Computed values

clean InP(110) surface, Cl atom (in Cl5Si2; bonded to Si; one of 5 alike) of reacted Si2Cl6 (split into Cl5Si2 (on P) and Cl (on In)), surface concentration Γ = 0.68 nm⁻² by r²SCAN ΔSCF on r²SCAN+rVV10 geometries (remark: its lab check passed, but had no case like this; other products may be lower) → core-level Cl 2p3/2 binding energy (from the vacuum level of the adsorbate-free surface, calibrated to one measured line) 204.91 eV
uncovered β-Mo₂N (001) surface, ordered monolayer of the amine C6H7N (R-NH2 → RNH2*, R = phenyl), molecules packed at 3.69 per nm², 2 to a cell by BEEF-vdW on rev-vdW-DF2 geometries (remark: not checked against measurements; r2SCAN+rVV10's magnetism here may be an artefact) → work function of the uncoated surface 4.06 eV
zircon (ZrSiO₄), Si-site Er (Er_Si), chemical potentials referenced to the elemental phases by HSE06 (remark: the guest's 4f shell is frozen; not checked against measurements) → formation energy with Fermi level in mid gap 2.89 eV, most stable charge with Fermi level in mid gap -1 e, formation energy with Fermi level at valence band top (charge -1) 6.12 eV
F-terminated m-HfO₂(1̄11) (18.3 F nm⁻²), reaction HfH4* → Hf vacancy + HfH4(g) at a top Hf atom (originally bonded to 6 F; already out on the surface, 6.3 Å from its lattice site), 1.31 nm² supercell with the surface rebuilt by RPBE//r²SCAN+rVV10 (remark: not checked against measurements; the last uptake includes an O atom's return to its site; the surface has many rebuilt forms, and lower ones may exist; the surface is metastable, as it has a lower form) → desorption energy of the etch product 2.09 eV
Ga7AlAs8 (F-43m), H on As's site, an ordered alloy, on the 16e site with 4 Ga neighbours at a mean 2.46 Å by r²SCAN with HSE06 band edges (remark: such peaks were too low in GaN) → emission peak if radiative (electron capture at charge +2) 0.47 eV
the gas-phase ligand exchange Mo(N(CH3)2)4 + Si2H6 → MoH(N(CH3)2)3 + CH3N(CH3)SiH2SiH3 by ωB97X-D3(BJ) (ωB97X-V for some structures) → transition-state entropy at 298 K and 1 bar (relative to the separated reactants, triplet path, step 2 of 2) -176.7 J/(mol K), zero-point contribution to the transition-state enthalpy (relative to the separated reactants, triplet path, step 2 of 2) 7.9 kJ/mol
amorphous InGaO_x (In/Ga = 2/1), O atom (bonded to 3 In; 3.27 Å from the defect) at interstitial H (charge -1; as H on metal; nearest metals Ga at 1.6 Å, In at 2.1 Å, In at 2.6 Å, In at 3.2 Å and In at 3.5 Å) by LAK on r²SCAN geometries (remark: such values missed their lab check; a learned potential made the glass; usually not the lowest form at this charge) → quadrupole coupling C_Q of ¹⁷O 4.39 MHz
CH₃OH(ads) → CH₂OH(ads) + H(ads) on Mo(321) at a C₆H₆ precoverage of 1.2 nm⁻², simulation cell of 1.67 nm² in the surface plane by RPBE//rev-vdW-DF2 → activation barrier from the adsorbed reactant 0.84 eV, reverse activation barrier from the separately adsorbed products 1.34 eV
α-quartz SiO₂ (#154), Sn–Ge defect pair (Sn_Si–Ge_Si), q = -1, S = 1/2, approximately C1 symmetry by r²SCAN on HSE06 geometries (remark: a lower, rearranged state exists) → net spin on all the Ge atoms 0.01 electrons, net spin on all the O atoms 0.57 electrons, net spin on all the Si atoms 0.01 electrons, net spin on all the Sn atoms 0.40 electrons
H* on Rh(211) with 3.7 pre-adsorbed Si* per nm², simulation cell of 1.07 nm² in the surface plane by rev-vdW-DF2 (remark: this method missed its lab check on clean surfaces) → formation energy (against H2(g)) -0.59 eV, change in adsorption energy from the clean surface (positive if weaker) -0.03 eV
m-ZrO₂ (space group P21/c) with substitutional Y at 3.12% of cation sites and Cl at 1.56% of anion sites, zero stress, one Zr₃₁YO₆₃Cl special quasirandom structure (SQS) by r²SCAN+rVV10 → monoclinic angle 99.0 degrees, volume per cation site 35.30 Å³
(101̄0)-oriented β-Si₃N₄ covered by NH₂ and NH species at respective areal densities of 4.5 and 4.5 per nm², etch step (*N)SiF3 + HF(g) + NH3(g) → *NH + NH3(g) + SiF4(g) (HF breaking the last Si-N back bond, with NH3 as the proton's relay; once the site has reacted with 2 HF; the site also has a dative bond to *NH2), periodic slab with a lateral area of 1.32 nm² by HSE06-D3(BJ)//r²SCAN+rVV10 (remark: r2SCAN+rVV10 missed its lab check on barriers) → activation barrier (from the adsorbed state) 1.08 eV, transition-state energy (relative to the separated reactants) -0.41 eV, reverse barrier (from the adsorbed products) 1.46 eV, overall barrier (largest rise from any state to a later one, desorption included) 1.64 eV
bilayer of GaSe-type In2SSe (S-In-In-Se from the bottom) sliding from AbbA BaaB to AbbA CbbC stacking, site order: bottom to top, uppercase = anion by rev-vdW-DF2 (remark: not checked against measurements; sensitive to the choice of valence shells) → interlayer binding energy (in AbbA CbbC stacking) 15.97 meV/Å², sliding barrier (out of AbbA CbbC stacking) 22.16 meV per unit cell, sliding barrier per area (out of AbbA CbbC stacking) 1.634 meV/Å², sliding barrier (out of AbbA BaaB stacking) 15.79 meV per unit cell, peak interlayer shear stress (out of AbbA CbbC stacking) 363 MPa
aqueous reaction in which H₂SO₅ oxidizes SiF₃-H at its Si–H bond, +3 explicit H2O, [preassociated etchant] = 1 M, stepwise oxidation by B3LYP-D4/C-PCM (remark: this method missed its lab check) → Gibbs energy rise at 25 °C (between the two points that set ωB97M-V's barrier) 75.6 kJ/mol
the aqueous cleavage of the Si-N bond of Si(NH2)2(OH)-NHSiH3 (a cluster model of silicon nitride) by HF2⁻, 2 further explicit waters, etchant at 1 mol/L, associative path by r²SCAN-D4/SMD//B3LYP-D4 (remark: this method missed its lab check; the change with temperature is unreliable; probably overstates the barrier, as another protonated group would leave first; ωB97M-V's Si-N barriers are far below those from measured etch rates) → log10 of the Eyring rate per bond in s⁻¹ (80 °C, 1 mol/L of etchant) 2.7
reaction Ir(cod)(Cp)* → Ir(cyclo[CCH2CH2CHCHCH2CH2CH])(Cp)* + H* on Ir(211) precovered with 1.6 (Cp) per nm², 1.82 nm² cell, cod: 1,5-cyclooctadiene by harmonic transition-state theory on r²SCAN+rVV10//rev-vdW-DF2 (remark: the same calculation in rev-vdW-DF2 missed its lab check on clean surfaces' barriers; the barrier may be far too high, as the path may not begin at the reactant's lowest pose; any barrier to entering the layer is left out; may be too fast, as any rise to the separated fragments isn't counted) → log10 of the reaction probability per collision from the gas (300 °C, if the layer doesn't block it) 0.0
the aqueous reaction C6H16Si4 (SMILES C1[SiH]2C[SiH]3C[SiH]1C[SiH](C2)C3) + HF → C6H17FSi4 (SMILES C[SiH]1C[SiH]2C[SiH](F)C[SiH](C1)C2), undissociated molecules at 1 mol/L in pure water, no explicit solvent by ωB97M-V/C-PCM//B3LYP-D4 (remark: checked against only a few measurements) → Gibbs energy of reaction at 25 °C -96.9 kJ/mol
the gas-phase protolysis IrCl3 + (CH3)2NNH2 → Ir(CH3N(CH3)NH)Cl2 + HCl by r²SCAN-D4//ωB97X-D3(BJ) (remark: the same calculation in ωB97M-V missed its lab check on activation energies; the saddle lies below the separated products; strong spin-orbit coupling is left out) → activation enthalpy at 298 K (from separated reactants, triplet path) -75.8 kJ/mol
amorphous GaZnO_x (Ga/Zn = 5/1), O atom (neighbours Ga at 1.91 Å (which has 5 O), Ga at 1.92 Å (5 O), Zn at 2.02 Å (5 O); 2.94 Å from the defect) at an O vacancy (charge 0; the missing O was bonded to 2 Ga and 2 Zn; nearest metals Ga at 1.5 Å, Ga at 1.7 Å, Zn at 2.5 Å, Zn at 2.6 Å and Ga at 3.3 Å) by r²SCAN with half a core hole (remark: such values missed their lab check; a learned potential made the glass) → shift of the onset of the O K-edge absorption (relative to the same atom without the defect) -0.81 eV, shift of the centroid of the O K-edge absorption (relative to the same atom without the defect) 0.03 eV
the reaction SiHCl3* → SiCl3* + H* on Si-terminated MnP-type RhSi(011) (axes b < a < c) precovered with 7.6 Cl per nm², 1.58 nm² cell by rev-vdW-DF2 (remark: this method missed its lab check on clean surfaces' barriers; the layer rearranges into a higher form than its reference, and a lower one may exist; it binds differently on the clean surface) → energy of the transition state less that on the clean surface, both relative to the gas 1.10 eV
pristine MgO(100), ordered monolayer of the amine C4H11N (R-NH2 → RNH2*, R = butyl), molecules packed at 3.79 per nm², 1 to a cell by r²SCAN+rVV10 on rev-vdW-DF2 geometries (remark: this kind of calculation missed its lab check; such changes were mostly too negative) → change in work function on coating (the step in the vacuum level, with no band bending) -1.59 eV
the gas-phase reaction [In(OMe)]2 → 2 In(OMe) by ωB97M-V//PBE0-D3(BJ) (remark: not checked against measurements) → Gibbs energy of reaction at 700 K and 1 bar 35 kJ/mol
bare Si0.5Ge0.5(100), with buckled dimers (p(2×2)), O atom (bonded to Mo, and to Si of the surface) of intact adsorbed MoO2Cl2, coverage 0.82 per nm² by HSE06 ΔSCF on r²SCAN+rVV10 geometries (remark: its lab check passed, but had no case like this; one random arrangement of the alloy; at best metastable, as a reacted form is lower; less sure, as electrons probably drifted into a level that the hole pulls down) → core-level O 1s binding energy (from the vacuum level of the adsorbate-free surface, calibrated to one measured line) 536.01 eV
vitreous CaMgSi₂O₆, reaction Si-O + NH3 → Si-NH2 + H-O of one molecule with one Si-O bond, for a representative 1.68 Å bond between the Si under attack (bound to 4 O) and the leaving-group O (bound to 2 Si and 1 Ca, at 89° and 124° to the bond) by r²SCAN+rVV10 (remark: this method missed its lab check on reaction energies; a learned potential made the glass; other bonds change too; the search is unsure in glasses with a metal; includes a lasting rearrangement of the glass) → reaction energy (from the free gas and the empty glass, negative if favourable) 1.08 eV
hydrogen interstitial (H_i) in a-In-Ga-Zn-O with In:Ga:Zn = 5:1:6, 162-atom supercell, sample 2 by HSE06 (relaxed in HSE06) + transition-state theory with r²SCAN prefactors (remark: a learned potential made the glass; the activation energy is too high, to judge by measurements) → log10 of the diffusivity's Arrhenius prefactor in cm²/s (charge +1, 100 to 400 °C) -2.1
amorphous 2:3:1 indium-gallium-zinc oxide, Ga atom (bonded to 4 O; 2.87 Å from the defect) at an O vacancy with one H 2.6 Å away (charge -1; as H on metal; the missing O was bonded to 3 In; the metals nearest to the vacant site are In at 1.5 Å, In at 2.0 Å, In at 2.3 Å, Ga at 3.1 Å and Zn at 3.2 Å) by LAK on r²SCAN geometries (remark: such values missed their lab check; a learned potential made the glass; metals trap two of the electrons, and in HSE06 such forms are almost never as stable as charge +1) → quadrupole coupling C_Q of ⁷¹Ga -15.6 MHz
dissociation of adsorbed SiF₃I into SiF₂I* and F* on Si-terminated Mo₅Si₃(110) by optB88-vdW//rev-vdW-DF2 (remark: the same calculation in rev-vdW-DF2 missed its lab check; the saddle is mainly another motion than the bond's breaking) → activation barrier from the adsorbed reactant 0.91 eV, energy of the transition state relative to the gas-phase reactant 0.51 eV
one C atom replacing Si in the vicinity of the SiO₂/4H-SiC(11̄00) interface, layer: amorphous SiO₂, distance from interface 1: 0.3 Å, bonded atoms: 1 C + 3 O by HISS (remark: one site in one model; involves a charge that breaks a bond of the interface's own; the same calculation in HSE06 missed its lab check) → effective correlation energy U (charge 0) 4.66 eV
amorphous GaZnO_x (Ga/Zn = 1/1), Ga atom (bonded to 4 O; 3.56 Å from the defect) at an O vacancy holding one H (charge -1; as H on metal; the missing O was bonded to 2 Ga and 1 Zn; nearest metals Ga at 1.7 Å, Ga at 2.0 Å, Zn at 2.2 Å, Ga at 3.6 Å and Ga at 3.6 Å) by HSE06 on r²SCAN geometries (remark: such values missed their lab check; a learned potential made the glass; metals trap two of the electrons) → quadrupole coupling C_Q of ⁷¹Ga -12.4 MHz
amorphous 10:1:1 indium-gallium-zinc oxide, In atom (with a share of the trapped electrons; neighbours O at 2.06, 2.16, 2.18 and 2.43 Å; nearest metal In at 2.85 Å; 2.09 Å from the defect) at an O vacancy holding one H (charge -1; as H on metal; the missing O was bonded to 3 In and 1 Zn; nearest metals In at 2.1 Å, In at 2.1 Å, Zn at 2.2 Å, In at 2.6 Å and Zn at 3.7 Å) by r²SCAN (remark: a learned potential made the glass; it may ionize in a larger cell; metals trap two of the electrons, and in HSE06 such forms are almost never as stable as charge +1) → gain of s electrons in the atom's sphere (relative to the same atom without the defect) 0.07
(0001)-oriented wurtzite Al₀.₈₆B₀.₁₄N between shorted (111)-oriented rhodium electrodes, tFE = 8 cation layers, ordered alloy (minority-cation zigzag chains), Rh (fcc) strained to the FE, abrupt interfaces, single domain by PBEsol on r²SCAN+rVV10 geometries (remark: not checked against measurements) → out-of-plane electric field in the film (negative if it opposes the polarization) -4.7 MV/cm
the gas-phase protolysis SiCl2(OH)2 + H2O → SiCl(OH)3 + HCl by ωB97X-D3(BJ) → Si-Cl distance (reacting bond in the first reactant) 2.04 Å, Si-Cl Mayer bond order (reacting bond in the first reactant) 1.18, Hirshfeld charge on the Si in the first reactant 0.47 e, H-O distance (reacting bond in the second reactant) 0.96 Å, H-O Mayer bond order (reacting bond in the second reactant) 1.00